Relaxed structures from a DFT study of the step F* + BF2* → BF3 (earlier: BF3 dissociates at its bond to F) on bare Ir(111)

They can include metastable forms, forms that only their symmetry keeps from distorting, and reference structures, such as a clean host or a free molecule. Many lattices were held, and may come from another functional. Learned potentials proposed many of the starting structures, and made any amorphous part.

A slab (1 B, 3 F and 64 Ir atoms), relaxed in r2SCAN+rVV10 with the first 32 atoms held:
68
Lattice="10.8437 0 0 -5.4218 9.3909 0 0 0 19" pbc="T T F"
Ir 0 1.565 4.75
Ir 2.711 1.565 4.75
Ir 5.422 1.565 4.75
Ir 8.133 1.565 4.75
Ir -1.355 3.913 4.75
Ir 1.355 3.913 4.75
Ir 4.066 3.913 4.75
Ir 6.777 3.913 4.75
Ir -2.711 6.261 4.75
Ir 0 6.261 4.75
Ir 2.711 6.261 4.75
Ir 5.422 6.261 4.75
Ir -4.066 8.608 4.75
Ir -1.355 8.608 4.75
Ir 1.355 8.608 4.75
Ir 4.066 8.608 4.75
Ir 1.355 0.783 6.963
Ir 4.066 0.783 6.963
Ir 6.777 0.783 6.963
Ir 9.488 0.783 6.963
Ir 0 3.13 6.963
Ir 2.711 3.13 6.963
Ir 5.422 3.13 6.963
Ir 8.133 3.13 6.963
Ir -1.356 5.478 6.963
Ir 1.355 5.478 6.963
Ir 4.066 5.478 6.963
Ir 6.777 5.478 6.963
Ir -2.711 7.826 6.963
Ir 0 7.826 6.963
Ir 2.711 7.826 6.963
Ir 5.422 7.826 6.963
Ir 0.009 0.004 9.16
Ir 2.714 0.015 9.186
Ir -1.343 2.346 9.154
Ir 1.369 2.348 9.19
Ir 4.053 2.338 9.183
Ir 6.78 2.345 9.152
Ir -2.7 4.69 9.156
Ir 0.006 4.689 9.154
Ir 2.708 4.685 9.161
Ir 5.418 4.686 9.157
Ir -4.058 7.042 9.151
Ir -1.347 7.036 9.16
Ir 1.361 7.035 9.156
Ir 4.067 7.034 9.159
Ir 0.002 9.389 9.157
Ir 2.716 9.386 9.153
Ir -0.027 1.549 11.336
Ir 5.451 1.559 11.334
Ir 8.134 1.561 11.336
Ir -1.359 3.909 11.335
Ir 4.093 3.93 11.332
Ir 6.784 3.912 11.339
Ir -2.71 6.258 11.34
Ir 0.004 6.258 11.34
Ir 2.719 6.266 11.338
Ir 5.431 6.258 11.34
Ir -4.074 8.588 11.334
Ir -1.335 8.585 11.335
Ir 1.363 8.606 11.339
Ir 4.071 8.601 11.341
Ir 2.723 1.553 11.4
Ir 1.359 3.927 11.439
F 2.688 1.603 13.375
B 1.473 3.716 13.517
F 0.495 3.147 14.206
F 2.45 4.277 14.212

A slab (1 B, 3 F and 64 Ir atoms), relaxed in rev-vdW-DF2 with the first 32 atoms held:
68
Lattice="10.8437 0 0 -5.4218 9.3909 0 0 0 19" pbc="T T F"
Ir 0 1.565 4.75
Ir 2.711 1.565 4.75
Ir 5.422 1.565 4.75
Ir 8.133 1.565 4.75
Ir -1.355 3.913 4.75
Ir 1.355 3.913 4.75
Ir 4.066 3.913 4.75
Ir 6.777 3.913 4.75
Ir -2.711 6.261 4.75
Ir 0 6.261 4.75
Ir 2.711 6.261 4.75
Ir 5.422 6.261 4.75
Ir -4.066 8.608 4.75
Ir -1.355 8.608 4.75
Ir 1.355 8.608 4.75
Ir 4.066 8.608 4.75
Ir 1.355 0.783 6.963
Ir 4.066 0.783 6.963
Ir 6.777 0.783 6.963
Ir 9.488 0.783 6.963
Ir 0 3.13 6.963
Ir 2.711 3.13 6.963
Ir 5.422 3.13 6.963
Ir 8.133 3.13 6.963
Ir -1.356 5.478 6.963
Ir 1.355 5.478 6.963
Ir 4.066 5.478 6.963
Ir 6.777 5.478 6.963
Ir -2.711 7.826 6.963
Ir 0 7.826 6.963
Ir 2.711 7.826 6.963
Ir 5.422 7.826 6.963
Ir 0.007 0.003 9.174
Ir 2.713 0.015 9.202
Ir -1.345 2.347 9.168
Ir 1.368 2.349 9.206
Ir 4.053 2.339 9.198
Ir 6.779 2.346 9.167
Ir -2.702 4.691 9.171
Ir 0.006 4.689 9.171
Ir 2.707 4.686 9.177
Ir 5.419 4.688 9.17
Ir -4.059 7.042 9.166
Ir -1.348 7.037 9.174
Ir 1.36 7.036 9.17
Ir 4.067 7.035 9.173
Ir 0.001 9.39 9.172
Ir 2.715 9.387 9.168
Ir -0.027 1.551 11.363
Ir 2.722 1.555 11.431
Ir 5.448 1.56 11.363
Ir 8.133 1.562 11.365
Ir -1.36 3.91 11.363
Ir 4.09 3.929 11.358
Ir 6.782 3.913 11.368
Ir -2.712 6.259 11.369
Ir 0.003 6.259 11.369
Ir 2.717 6.267 11.366
Ir 5.429 6.259 11.369
Ir -4.074 8.591 11.362
Ir -1.337 8.587 11.364
Ir 1.362 8.607 11.368
Ir 4.069 8.603 11.37
Ir 1.358 3.927 11.472
F 2.682 1.607 13.42
B 1.457 3.734 13.567
F 0.465 3.17 14.259
F 2.434 4.313 14.267

A slab (1 B, 3 F and 64 Ir atoms), relaxed in PBEsol with the first 32 atoms held:
68
Lattice="10.8437 0 0 -5.4218 9.3909 0 0 0 19" pbc="T T F"
Ir 0 1.565 4.75
Ir 2.711 1.565 4.75
Ir 5.422 1.565 4.75
Ir 8.133 1.565 4.75
Ir -1.355 3.913 4.75
Ir 1.355 3.913 4.75
Ir 4.066 3.913 4.75
Ir 6.777 3.913 4.75
Ir -2.711 6.261 4.75
Ir 0 6.261 4.75
Ir 2.711 6.261 4.75
Ir 5.422 6.261 4.75
Ir -4.066 8.608 4.75
Ir -1.355 8.608 4.75
Ir 1.355 8.608 4.75
Ir 4.066 8.608 4.75
Ir 1.355 0.783 6.963
Ir 4.066 0.783 6.963
Ir 6.777 0.783 6.963
Ir 9.488 0.783 6.963
Ir 0 3.13 6.963
Ir 2.711 3.13 6.963
Ir 5.422 3.13 6.963
Ir 8.133 3.13 6.963
Ir -1.356 5.478 6.963
Ir 1.355 5.478 6.963
Ir 4.066 5.478 6.963
Ir 6.777 5.478 6.963
Ir -2.711 7.826 6.963
Ir 0 7.826 6.963
Ir 2.711 7.826 6.963
Ir 5.422 7.826 6.963
Ir -1.351 2.345 9.144
Ir 1.36 2.345 9.146
Ir 4.071 2.345 9.144
Ir 6.782 2.345 9.144
Ir -2.706 4.693 9.144
Ir 0.005 4.693 9.144
Ir 2.716 4.693 9.144
Ir 5.426 4.693 9.144
Ir -4.062 7.041 9.144
Ir -1.351 7.04 9.144
Ir 1.36 7.04 9.144
Ir 4.071 7.04 9.144
Ir -5.417 9.388 9.144
Ir -2.706 9.388 9.144
Ir 0.005 9.388 9.144
Ir 2.716 9.388 9.144
Ir 0.003 1.562 11.317
Ir 2.716 1.562 11.317
Ir 5.426 1.562 11.314
Ir 8.137 1.563 11.315
Ir -1.352 3.911 11.314
Ir 1.36 3.912 11.317
Ir 4.071 3.911 11.314
Ir 6.781 3.911 11.315
Ir -2.707 6.258 11.315
Ir 0.004 6.258 11.314
Ir 2.715 6.258 11.314
Ir 5.426 6.258 11.315
Ir -4.062 8.605 11.314
Ir -1.351 8.606 11.314
Ir 1.36 8.606 11.315
Ir 4.07 8.606 11.314
F 2.482 1.623 14.775
F 0.197 1.724 14.773
B 1.369 2.333 14.753
F 1.427 3.652 14.771
